Computed values

Formula & System & Theory & Remark & Optical dielectric constant normal to the c-axis & Electronic contribution-only relative permittivity ε$_{∞}$,33, 3 ∥ c \\
\hline
wurtzite AlN co-doped with Mg (16.7% of cation sites) and Zr (16.7% of cation sites) & (0001) film, ε$_{xx}$ = ε$_{yy}$ = -2%, single SQS cell (Al$_{32}$Mg$_{8}$Zr$_{8}$N$_{48}$) & r²SCAN & the same calculation in r2SCAN+rVV10 missed its lab check & 4.90 & 5.11 \\
gallium-doped wurtzite Al$_{0.75}$Sc$_{0.25}$N (16.7% of cation sites) & (0001) film, ε$_{xx}$ = ε$_{yy}$ = +3%, single SQS cell (Al$_{28}$Sc$_{12}$Ga$_{8}$N$_{48}$) & r²SCAN & the same calculation in r2SCAN+rVV10 missed its lab check & 5.05 & 5.26 \\
wz-Zn$_{0.67}$Mg$_{0.33}$O with Al and compensating vacancies on 4.17% and 2.08% of the cation lattice sites, respectively & zero stress, one Zn$_{29}$Mg$_{16}$Al$_{2}$O$_{48}$ special quasirandom structure (SQS) & r²SCAN & the same calculation in r2SCAN+rVV10 missed its lab check & 3.53 & 3.59 \\
lutetium-doped wurtzite Al$_{0.75}$Sc$_{0.25}$N (8.33% of cation sites) & zero stress, one Al$_{32}$Sc$_{12}$Lu$_{4}$N$_{48}$ special quasirandom structure (SQS) & r2SCAN+rVV10 & this method missed its lab check & 5.00 & 5.21 \\
lutetium-doped wurtzite GaN (41.7% of cation sites) & zero stress, one Ga$_{28}$Lu$_{20}$N$_{48}$ special quasirandom structure (SQS) & HSE06 & the same calculation in r2SCAN+rVV10 missed its lab check & 5.46 & 5.58 \\
wurtzite AlN co-doped with Be (12.5% of cation sites) and Si (12.5% of cation sites) & zero stress, one Al$_{36}$Be$_{6}$Si$_{6}$N$_{48}$ special quasirandom structure (SQS) & LDA & the same calculation in r2SCAN+rVV10 missed its lab check & 4.54 & 4.79 \\
gallium-doped wurtzite Al$_{0.75}$Sc$_{0.25}$N (8.33% of cation sites) & (0001) film, ε$_{xx}$ = ε$_{yy}$ = 0%, single SQS cell (Al$_{32}$Sc$_{12}$Ga$_{4}$N$_{48}$) & r2SCAN+rVV10 & this method missed its lab check & 4.88 & 5.09 \\
wurtzite AlN with Li on 8.33% of the cation sites and Ta on 8.33% of the cation sites & stress-free, one quasi-random Al40Li4Ta4N48 cell & HSE06 & the same calculation in r2SCAN+rVV10 missed its lab check & 4.53 & 4.88 \\